Computed values

When a sheet of HfSe2 (two layers, parallel, Se over Se) is calculated with DFT (LDA), the calculated smallest direct gap is 1.381 eV. We ran DFT (LDA) on a freestanding sheet of GaSe (gallium monoselenide) and found that its calculated smallest direct gap is 2.296 eV. We ran r2SCAN+D4 on a freestanding sheet of BiSbTe₃ (two layers, turned 180°, Te over a deeper Te) and found that its calculated smallest direct gap is 0.713 eV. When a freestanding sheet of ordered In₀.₅Ga₀.₅Te (two layers, parallel, Te over a hollow) is calculated with r2SCAN+D3(BJ), the calculated smallest direct gap is 1.280 eV. We ran HSE06@PBE on a freestanding sheet of PtS₂ (platinum disulphide) (two layers, turned 180°, S over a deeper S) and found that its calculated smallest direct gap is 2.153 eV. When a freestanding sheet of SnS₂ (stannic sulfide) (two layers, turned 180°, S over Sn) is calculated with DFT-HSE06, the calculated smallest direct gap is 2.526 eV. When a freestanding sheet of Bi₂Te₃ (dibismuth tritelluride) is calculated with HSE06@PBE, the calculated smallest direct gap is 1.812 eV. We ran HSE03 on a freestanding sheet of PbI₂ (plumbous iodide) (two layers, parallel, I over a deeper I) and found that its calculated smallest direct gap is 3.010 eV. When a freestanding sheet of InGaSSe (two layers, turned 180°, Se over In) is calculated with HSE06+D3(BJ), the calculated smallest direct gap is 2.181 eV. We ran r2SCAN+rVV10 on a sheet of Zn2AsBr and found that its calculated smallest direct gap is 0.438 eV. When a freestanding sheet of TiSe₂ (titanium(IV) selenide) (two layers, parallel, Se over Ti) is calculated with PBE+D3(BJ), the calculated smallest direct gap is 0.643 eV. When a freestanding sheet of InSe (indium(II) selenide) (two layers, turned 180°, Se over a hollow) is calculated with DFT-HSE06, the calculated smallest direct gap is 1.808 eV.